Simulation summary

DFT-PBEsol predicts that tetragonal BaCaF2Br2 (P4mm) has a bulk modulus of 43 GPa.
MACE-MPA-0 (machine-learned potential) gives orthorhombic titanium tungsten carbide Ti2W3C5 (Amm2) a volume of 10.5 Å³ per atom.
DFT-PBEsol gives orthorhombic Zn2SbN3 (Cmc2_1) (using the Zn2PN3 cell parameters) (remark: doubtful) a mean electronic relative permittivity of 7.548 and a long-wavelength refractive index (mean over directions) of 2.747.
DFT-PBEsol gives rhombohedral Ta2RuAl3 intermetallic (R-3m) (using the Hf2RuAl3 cell parameters) a resistivity from phonons at 300 K (in the basal plane) of 75.92 μΩ cm, a resistivity from phonons at 300 K (along c) of 103.9 μΩ cm, an electron-phonon coupling constant λ of 1.001 and an electrons' mean free path at 300 K of 1.849 nm.
r2SCAN+SOC predicts that trigonal Mo4CuAl3 intermetallic (P3m1) has a volume of 15.1 Å³ per atom.
DFT-HSE06 gives orthorhombic HfZrCr2Mo2 intermetallic (Imm2) a computed band gap of 0.00 eV.
DFT-HSE06 predicts that tetragonal Ca4BiTe2Br (I4/mmm) has a lattice constant a of 6.344 Å, a lattice constant c of 12.89 Å, a density of 4.508 g/cm³, a mean distance to the nearest neighbour of 3.146 Å, a shortest distance from Br to its first shell of neighbours of 3.172 Å and a longest distance from Br to its first shell of neighbours of 3.347 Å.
DFT-HSE06 predicts that tetragonal Ca2PtPd intermetallic (P4/mmm) has a computed band gap of 0.00 eV.